Calculations on tetragonal HfRh12Sc2Zr [I4/mmm, tetragonal] with DFT (LDA) yield a D(E) averaged from about 0.4 eV below to about 0.4 eV above EF of 0.978 states/eV per atom.
Calculations on tetragonal GeRu2SiY [I4mm, tetragonal] with PET-OMat-S (machine-learned potential) yield a GH of 67.39 GPa, a Hill-averaged Young's modulus of 174.7 GPa, a second-order elastic constant C11 of 241.1 GPa, a second-order elastic constant C12 of 97.47 GPa, a second-order elastic constant C13 of 102.0 GPa and a second-order elastic constant C33 of 203.7 GPa.
With PET-MAD-S 1.6 (machine-learned potential), we obtain for cubic Cs2F6IrK [Fm-3m, cubic] a compression modulus of 37 GPa.
Calculations on the (11-20) rhombohedral AlBaSrZn surface [R3m, rhombohedral] (film 8.9 angstroms in thickness) with DFT (r2SCAN) yield a γ_surf of 0.59 J/m^2.
Calculations on K2Po [Fm-3m] with DFT-PBEsol yield a static dielectric constant of 6.7.
Calculations on the (001) surface of ZrVGe [I4/mmm] (7.2 Å film) with PET-MAD-S 1.6 (machine-learned potential) yield a γ_surf of 1.74 J/m^2.
Calculations on the (110) tetragonal Co4Mn surface [I4/m, tetragonal] (film 7.7 angstroms in thickness) with HSE12 yield a calculated Eg of 0.00 eV.
With hybrid DFT (HSE06), we obtain for the (010) orthorhombic AuCaSr2 surface [Pnma, orthorhombic] (film 5.2 angstroms in thickness) a D(E) averaged from about 0.2 eV below to about 0.2 eV above EF of 0.759 states/eV per atom.
Calculations on Pb substituting for Ga (12-fold site) in hexagonal Ga5PdSc3 [P-62m, hexagonal] (with 6.67% lead) with DFT-PBEsol yield a D(E) averaged from about 0.4 eV below to about 0.4 eV above EF of 0.334 states/eV per atom.
Calculations on ScAg2Al3 [P6/mmm] with hybrid DFT (HSE06) yield a calculated Eg of 0.00 eV.
With MACE-MPA-0+D3(BJ) (machine-learned potential), we obtain for monoclinic Ge2Mg2O8Sn [C2/m, monoclinic] a GH of 49.90 GPa, a Hill-averaged Young's modulus of 134.3 GPa, a highest phonon frequency at q = 0 for the cell used in the calculation of 662.1 cm^-1, a ν (Hill average) of 0.346, a speed of sound (longitudinal, polycrystalline) of 6.457 km s⁻¹ and a transverse wave speed cT in a polycrystalline solid of 3.136 km s⁻¹.
With HISS, we obtain for Si substituting for P in dittmarite-type CoH2KO5P (substituted fraction x = 1/4) (remark: doubtful: the cell isn't fully relaxed) a calculated largest energy gap near the Fermi level of 2.976 eV, a calculated energy separation between the highest filled and lowest empty states of 2.976 eV, a total spin moment ms of the cell of 13 μ_B and a maximum spin magnetic moment on a single atom of 3.222 μ_B.
Calculations on tetragonal Al5Fe8Ge2Zn [I4mm, tetragonal] (pair in the far arrangement) with DFT (r2SCAN) yield a D(E) averaged from about 0.4 eV below to about 0.4 eV above EF of 0.635 states/eV per atom, a near-EF spin polarization of -17.23 %, a total spin moment ms of the cell of 18.36 μ_B and a maximum spin magnetic moment on a single atom of 2.639 μ_B.
With optPBE-vdW, we obtain for a neutral Ga-on-Ni antisite (next to 6 Al and 2 Ga) in orthorhombic Al5GaNi6 [Cmmm, orthorhombic] (calculated in a cell of 36 atoms) a D(E) averaged from about 0.4 eV below to about 0.4 eV above EF of 0.376 states/eV per atom.
With DFT (r2SCAN), we obtain for monoclinic ordered MgTe0.75S0.25 [Cm, monoclinic] a cell volume per atom of 30.6 Å³ per atom.
With PET-OMat-S (machine-learned potential), we obtain for V3Mo2Pd [P4/mmm] (remark: without LO-TO splitting) an ω_max(Γ) of 288 cm^-1.